First-principles data

r2SCAN+rVV10 predicts that a (111) slab of NiRhP (nickel rhodium phosphide) (P4/nmm) (without spin polarization) has a workfunction of 5.12 eV. VASP (PBEsol) gives MoSe2, doped with 10^20.7 cm⁻³ Nb, grown at 800 °C with anion share 0.7 a log10 p (cm^-3) of 20.70, an EA − EV of 0.0840 eV, a log10 of the solid solubility limit in atoms/cm³ of 20.97 and a μ − μ_sat of -0.165 eV. r2SCAN meta-GGA predicts that a (10-11) slab of Ba-Pt compound BaPt3 (R-3m) has an E_surf of 1.15 J/m2. r2SCAN meta-GGA gives a (001) slab of Ti-Nb-Cu compound TiNb3Cu2 (P4mm) an E_surf of 2.15 J/m2. Our DFT code (PBEsol) predicts that ZrO2: monoclinic ZrO2 with 3 O removed, in charge state +1, structure 3e0a90 has an energy relative to the initial configuration of 0.26 eV. r2SCAN meta-GGA gives the Y-Ni-Cu compound YNi2Cu3 (P6/mmm) a mass per unit volume of 7.91 g/cm³, an energy relative to competing phases of -2 meV per atom, a cohesive energy of the solid of 4.43 eV atom⁻¹ and a density of states at the Fermi energy of 0.35 per eV per atom. r2SCAN meta-GGA predicts that Ba2Ag10S7 (P1) has a mass per unit volume of 6.33 g/cm³, an energy relative to competing phases of 26 meV per atom and a cohesive energy of the solid of 3.42 eV atom⁻¹. r2SCAN meta-GGA predicts that LaAuTe (lanthanum gold telluride) (Pnma) has an average volume per atom of 29.4 Å3/atom. VASP (PBEsol with hybrid band edges) gives CuI–20% CuBr solid solution with 10^16.5 cm⁻³ Se doping, grown at 350 °C (anion share 0.55) a log10 p (cm^-3) of 18.51, a log10 of the compensating charge concentration in cm⁻³ of 18.6, a log10 of the solid solubility limit in atoms/cm³ of 17.91 and a μ − μ_sat of -0.0883 eV. r2SCAN+rVV10 predicts that YBCl (P-3m1) has a mass per unit volume of 4.17 g/cm³, an energy relative to competing phases of 46 meV per atom, a cohesive energy of the solid of 5.52 eV atom⁻¹ and a density of states at the Fermi energy of 0.28 per eV per atom. r2SCAN+rVV10 gives a (100) slab of lead aluminate (Ama2) (against: CdTe) an ionisation energy I at the semilocal level of 6.29 eV and an electron affinity (semilocal DFT) of 2.20 eV. r2SCAN meta-GGA predicts that C14 YRu2 has a mass per unit volume of 9.14 g/cm³, an energy relative to competing phases of -123 meV per atom and a cohesive energy of the solid of 5.89 eV atom⁻¹. r2SCAN meta-GGA predicts that Nb5GaSn2 (I4/mcm) has an E_f of -0.31 eV atom⁻¹. r2SCAN meta-GGA predicts that a (112) slab of LaNi2Ge2 (lanthanum nickel germanide) (I4/mmm) (without spin polarization) has an E_surf of 1.29 J/m2. HSE06 hybrid DFT gives TlCuBeSe2 (thallium copper beryllium selenide) (Cmme) a calculated band-gap energy of 1.58 eV. r2SCAN meta-GGA predicts that the point defect V_Ag⁰ in Ag2HfS3 (silver hafnium sulfide) (Cmce) has a vacancy-induced change in total magnetic moment of 0.00 μ_B.